Simulation summary

A neutral native copper interstitial (Cuᵢ) in SrCaCu₂F₈ (I4̄) (24-atom simulation cell) was studied in r2SCAN+D3(BJ), where its theoretical largest E_g near the Fermi energy equals 2.284 eV and its theoretical energy gap between occupied and unoccupied states equals 0.000 eV.
Mg₃Te₂Se (Immm) was studied in PET-OMat-S (machine-learned potential), where its G_H equals 33.38 GPa, its E_Hill equals 81.71 GPa, its ΔH_mix relative to MgSe (Fm3̄m) and MgTe (Fm3̄m) equals 22.14 meV per atom, its Poisson's ratio (Voigt–Reuss–Hill average) equals 0.224, its isotropic aggregate V_P equals 4.540 km s⁻¹ and its transverse sound velocity v_t of the polycrystalline aggregate equals 2.708 km s⁻¹.